Crystal & System & Functional & Remark & Density of states within about 0.2 eV of the Fermi level [states/eV per atom] \\
\hline
SrPd5Bi2 & (001) film, about 12 Å thick (on the ordered crystal's own axes), with Pb for the outermost Bi & HSE06 hybrid DFT & - & 0.630 \\
YAu2In & (110) film, about 7 Å thick, with Hg for the outermost Au & HSE06 hybrid DFT & doubtful & 0.611 \\